Calculated properties

orthorhombic CoNi<sub>3</sub>Si<sub>8</sub> (space group Cmmm), neutral Ni vacancy (site 2 of 2), supercell size: 24 atoms
functional: PBE
density of states within about 0.4 eV of the Fermi level: 0.272 states/eV per atom

rhombohedral Ca<sub>3</sub>La<sub>3</sub>Cd<sub>2</sub> (space group R-3m)
functional: PBEsol
density of states within about 0.4 eV of the Fermi level: 1.332 states/eV per atom
shear modulus (Hill average): 10.46 GPa
Young's modulus (Hill average): 28.11 GPa
elastic constant C11: 49.65 GPa
elastic constant C12: 24.57 GPa
elastic constant C13: 17.97 GPa

trigonal SnSi<sub>2</sub>Ge (space group P3m1)
functional: PBE
density of states within about 0.4 eV of the Fermi level: 0.074 states/eV per atom

trigonal LuPdIn (space group P31m)
functional: PBEsol
density of states within about 0.4 eV of the Fermi level: 0.575 states/eV per atom

cubic Li<sub>2</sub>PdIn (space group F-43m)
functional: vdW-DF-C09
remark: doubtful
density of states within about 0.4 eV of the Fermi level: 0.370 states/eV per atom

W2NbS4Se2 (space group Cm), Cl substituting for S (site 3 of 4), 25% Cl
functional: r2SCAN+rVV10+SOC
remark: doubtful: the average over energy may be far from the value at the Fermi level itself, and can even change the other way
density of states within about 0.4 eV of the Fermi level: 0.020 states/eV per atom

monoclinic ThPd<sub>4</sub>Al<sub>8</sub> (space group C2/m), Fe dopant on a Pd site, 1 out of 8
functional: PBEsol
density of states within about 0.4 eV of the Fermi level: 0.391 states/eV per atom

C15 NbCr<sub>2</sub>
functional: PBEsol
remark: doubtful
density of states within about 0.4 eV of the Fermi level: 1.022 states/eV per atom

rhombohedral WCo<sub>2</sub>Ni<sub>2</sub>Si<sub>7</sub> (space group R3m)
functional: LDA
density of states within about 0.4 eV of the Fermi level: 0.336 states/eV per atom

monoclinic GeSi<sub>3</sub>C<sub>3</sub>Sn (space group Pm)
functional: rSCAN
density of states within about 0.4 eV of the Fermi level: 0.066 states/eV per atom

orthorhombic SnWO<sub>5</sub> (space group Pmma)
functional: LDA
density of states within about 0.4 eV of the Fermi level: 0.158 states/eV per atom

trigonal TaTi<sub>2</sub>Si<sub>3</sub>C<sub>6</sub> (space group P3m1), N dopant on a C site (site 5 of 6), x_N = 16.7%
functional: TPSS
remark: doubtful
density of states within about 0.4 eV of the Fermi level: 0.182 states/eV per atom

trigonal Ga<sub>3</sub>AsSb<sub>2</sub> (space group P3m1), neutral O interstitial defect, biaxial ε<sub>∥</sub> = +3% in (0001) ({111} in cubic indices), 24 atoms/cell
functional: LDA
remark: doubtful
density of states within about 0.4 eV of the Fermi level: 0.055 states/eV per atom

orthorhombic TiGeSi (space group Imm2)
functional: r2SCAN+rVV10
density of states within about 0.4 eV of the Fermi level: 0.490 states/eV per atom

orthorhombic NiCu<sub>3</sub>Al<sub>4</sub> (space group Pmmm)
functional: PBEsol
density of states within about 0.4 eV of the Fermi level: 0.217 states/eV per atom

triclinic Rh<sub>2</sub>AgCu (space group P1)
functional: r2SCAN
density of states within about 0.4 eV of the Fermi level: 1.021 states/eV per atom

A15 trimolybdenum silicide (space group Pm-3n), W dopant on a Mo site, x_W = 16.7%
functional: PBE
density of states within about 0.4 eV of the Fermi level: 0.472 states/eV per atom

AgNiAl (space group I4mm)
functional: PBEsol
density of states within about 0.4 eV of the Fermi level: 0.408 states/eV per atom

SrZn5 (space group P6/mmm)
functional: PW91
density of states within about 0.4 eV of the Fermi level: 0.373 states/eV per atom

orthorhombic CrTiS<sub>4</sub> (space group Cmmm)
functional: vdW-DF-C09
density of states within about 0.4 eV of the Fermi level: 0.462 states/eV per atom
spin polarisation near the Fermi level: 55.65 %
largest spin moment on one atom: 2.226 μB

Hf2CO (space group R-3m), Ta substituting for Hf, 1 in 14
functional: revPBE
density of states within about 0.4 eV of the Fermi level: 0.276 states/eV per atom

BaCuZnAs2 (space group I-4m2)
functional: PBE
density of states within about 0.4 eV of the Fermi level: 0.402 states/eV per atom

trigonal HfZrVN<sub>3</sub> (space group P3m1), W dopant on a Zr site, 1 out of 4
functional: PBEsol
remark: doubtful: the cells may differ in a second way, such as a distortion that only some of them made, so their differences needn't come from the stated change
density of states within about 0.4 eV of the Fermi level: 0.377 states/eV per atom

trigonal Hf<sub>2</sub>ZrCN<sub>2</sub> (space group P3m1), neutral Hf vacancy (next to 3 C and 3 N), supercell size: 24 atoms
functional: r2SCAN+SOC
density of states within about 0.4 eV of the Fermi level: 0.154 states/eV per atom